ZnTlGaO$_4$ in #160 by PBE0 -> theoretical minimum direct band gap 2.439 eV
ordered HgSe$_{0.5}$Te$_{0.5}$ in #156 by PET-OMat-S+D3(BJ) (machine-learned potential) -> V/N 32.4 A^3/atom
hexagonal GST-225 by GW (G0W0@PBE) -> theoretical minimum direct band gap 0.360 eV; vs lab value: optical gap = 0.5 eV (hexagonal)
Re$_3$Bi$_2$S$_3$ in #189 by PET-OMAD-S (machine-learned potential) -> V/N 19.0 A^3/atom